AlAs (space group F-43m) doped with 3.4×10²⁰ cm⁻³ Si occupying 1.56% of the Al sublattice, neutral dopants in a periodic supercell, undoped r2SCAN lattice parameters, without SOC / LAK on r²SCAN geometries (remark: not checked against measurements) / shift of the valence band edge on doping (aligned at the host's cores): -0.014 eV / spectral weight kept by the valence band edge: 99 % / share of the valence band edge on Si: 0.1 % / shift of the conduction band edge on doping (aligned at the host's cores): -0.038 eV / spectral weight kept by the conduction band edge: 97 % / share of the conduction band edge on Si: 3.5 %